Simulation summary

Formula; Symmetry; Case; Functional; Remark; Result
Hf4GePN2; #187; -; WC; -; DOS within ~0.4 eV of EF 0.332 states/eV per atom
tungsten diphosphide; #12; Cd-for-W substitution (CdW), sublattice concentration 1/12; r2SCAN; -; DOS within ~0.4 eV of EF 0.295 states/eV per atom
HfSnS2Te2; #8; -; r2SCAN; -; DOS within ~0.4 eV of EF 0.273 states/eV per atom
Hf2PdNi9; #123; neutral Pd-site vacancy (VPd), 48-atom host supercell; PBEsol; -; "DOS within ~0.4 eV of EF 1.016 states/eV per atom; spin polarization near the Fermi level -23.12 %; maximum atom-resolved spin moment 0.488 Bohr magnetons"
PdNi6; #166; Co-for-Ni substitution (CoNi) (site 2 of 3), 16.7% Co doping; PBEsol; -; "DOS within ~0.4 eV of EF 1.370 states/eV per atom; spin polarization near the Fermi level -64.36 %; total spin moment ms of the cell 5.197 Bohr magnetons; maximum atom-resolved spin moment 1.755 Bohr magnetons"
Ba2Ag4Bi3Sb; #21; Ge-for-Bi substitution (GeBi) (5-fold site), sublattice concentration 1/9; LDA; -; DOS within ~0.4 eV of EF 0.365 states/eV per atom
Sc4Cu4Al4In3Sn; #71; -; HSE06; -; "DOS within ~0.4 eV of EF 0.412 states/eV per atom; mixing energy relative to ScCuAlSn and ScCuAlIn in the Pmmm structure -3.769 meV per atom"
AgCu2; #8; Fe-for-Cu substitution (FeCu) (site 3 of 6), sublattice concentration 1/24; PBEsol; -; "DOS within ~0.4 eV of EF 0.368 states/eV per atom; spin polarization near the Fermi level -19.25 %; total spin moment ms of the cell 2.798 Bohr magnetons; maximum atom-resolved spin moment 2.801 Bohr magnetons"
Ta5Al3; Fmmm; Sc substituting for Ta (14-fold site), 1 in 20; r2SCAN+rVV10+SOC; -; DOS within ~0.4 eV of EF 0.486 states/eV per atom
Ti3N; #167; Sn-for-Ti substitution (SnTi), sublattice concentration 1/24; HSE06; -; DOS within ~0.4 eV of EF 0.436 states/eV per atom
Sr2ZnGeN; #2; -; HSE12s; -; DOS within ~0.4 eV of EF 0.438 states/eV per atom
Nb4GeC2Sb; #187; Al-for-Ge substitution (AlGe), sublattice concentration 1/4; HSE06; -; DOS within ~0.4 eV of EF 0.378 states/eV per atom
Ti5Rh4Pd; #123; -; r2SCAN+D3(BJ); -; DOS within ~0.4 eV of EF 1.076 states/eV per atom
MgYCu2; #225; Sc-for-Y substitution (ScY), sublattice concentration 1/8; r2SCAN; -; DOS within ~0.4 eV of EF 0.621 states/eV per atom
TiSn3S5Se3; P1; neutral Sn vacancy (site 1 of 3), 24-atom cell; optB86b-vdW; doubtful: the average over energy may be far from the value at the Fermi level itself, and can even change the other way; DOS within ~0.4 eV of EF 0.327 states/eV per atom
Ba2CuO3; #71; Mo-for-Cu substitution (MoCu), sublattice concentration 1/5; LDA; -; DOS within ~0.4 eV of EF 0.179 states/eV per atom
Pd2Si; P31m; Li substituting for Si (site 2 of 2), 1 in 9; AM05; -; DOS within ~0.4 eV of EF 0.321 states/eV per atom
GeSi6C6Sn; Cm; -; r2SCAN+SOC; -; DOS within ~0.4 eV of EF 0.073 states/eV per atom
Cu4CrSe4; #121; -; r2SCAN; -; "DOS within ~0.4 eV of EF 0.422 states/eV per atom; spin polarization near the Fermi level 71.11 %; maximum atom-resolved spin moment 2.933 Bohr magnetons"
NbWMoS6; #156; Sb-for-S substitution (SbS) (site 1 of 6), sublattice concentration 1/24; r2SCAN+D3(BJ); -; DOS within ~0.4 eV of EF 0.217 states/eV per atom
RuCo4AlSi4; #38; -; PBEsol; -; "DOS within ~0.4 eV of EF 0.554 states/eV per atom; spin polarization near the Fermi level -14.58 %; maximum atom-resolved spin moment 0.632 Bohr magnetons; mixing energy relative to RuCo4Al5 and RuCo4Si5 in the Cmmm structure -32.88 meV per atom"
ZrPtSi2; #63; As-for-Si substitution (AsSi) (3-fold site), sublattice concentration 1/36; r2SCAN+D3(BJ)-ATM+SOC; -; DOS within ~0.4 eV of EF 0.235 states/eV per atom
6R-tantalum diselenide; -; Te-for-Ta substitution (TeTa) (site 2 of 2), sublattice concentration 1/8; rVV10; -; DOS within ~0.4 eV of EF 0.489 states/eV per atom
ordered Ta0.125Nb0.875P; #35; neutral Ta on the Nb site (TaNb) (site 3 of 4), 32-atom host supercell; PBEsol; -; DOS within ~0.4 eV of EF 0.246 states/eV per atom
NbW2Mo; #225; Ta-for-Nb substitution (TaNb), 25% Ta doping; HSE06; -; DOS within ~0.4 eV of EF 0.349 states/eV per atom
NbPtCu; #187; neutral Pt-site vacancy (VPt), 36-atom host supercell; r2SCAN+SOC; -; DOS within ~0.4 eV of EF 0.521 states/eV per atom
Ba3Fe2O5Te; #123; neutral Ba self-interstitial (Ba_i), 33-atom host supercell; rMS-RPBEl; not the ground state; "DOS within ~0.4 eV of EF 0.238 states/eV per atom; spin polarization near the Fermi level -28.11 %; total spin moment ms of the cell 26.03 Bohr magnetons; maximum atom-resolved spin moment 3.873 Bohr magnetons"
LaAc; #123; -; r2SCAN; -; "DOS within ~0.4 eV of EF 1.566 states/eV per atom; polycrystalline shear modulus in the Voigt-Reuss-Hill approximation 11.99 GPa; Young's modulus (Voigt–Reuss–Hill average) 30.59 GPa; Voigt-Reuss-Hill Poisson ratio ν_VRH 0.276; longitudinal wave velocity of the polycrystalline aggregate 2.295 km s⁻¹; S-wave velocity of the polycrystalline material 1.277 km s⁻¹"
MgHfFe4; #216; Os-for-Fe substitution (OsFe), sublattice concentration 1/16; r2SCAN; -; "DOS within ~0.4 eV of EF 0.772 states/eV per atom; spin polarization near the Fermi level -38.73 %; total spin moment ms of the cell 30.09 Bohr magnetons; maximum atom-resolved spin moment 2.406 Bohr magnetons"
Mo8C3P; #89; -; PBEsol; -; DOS within ~0.4 eV of EF 0.669 states/eV per atom
6H-BaFeO3; P63/mmc; Co substituting for Fe (site 2 of 2), 1 in 6; HSE06; -; "DOS within ~0.4 eV of EF 0.009 states/eV per atom; total spin moment ms of the cell 19 Bohr magnetons; maximum atom-resolved spin moment 4.050 Bohr magnetons"
Ca2RhN2; #139; neutral Ca-site vacancy (VCa), 25-atom host supercell; r2SCAN+SOC; -; DOS within ~0.4 eV of EF 0.630 states/eV per atom